Calculated properties

Calculations on Ga4NP2Sb [P3m1] (-1% uniaxial strain along [1-100]) with MACE-MPA-0 (machine-learned potential) (remark: without LO-TO splitting) yield a top optical phonon of 482 cm⁻¹.

With DFT (r2SCAN), we obtain for LaNiRuGe₂ [I4̄m2, #119] a density of states within about 0.2 eV of the Fermi level of 0.523 states/eV per atom, a Drude plasma energy (mean over directions) of 3.953 eV, a Drude plasma energy (in the basal plane) of 3.204 eV, a Drude plasma energy (along c) of 5.133 eV, a resistivity times mean free path, ρλ (mean over directions) of 15.87 10⁻¹⁶ Ω m² and a resistivity times mean free path, ρλ (in the basal plane) of 22.23 10⁻¹⁶ Ω m².